First-principles data

| Crystal | Space group | Functional | Magnetization M [μ_B/atom] |
|---|---|---|---|
| HfCo$_{5}$ | F-43m, cubic | DFT-r2SCAN | 1.29 |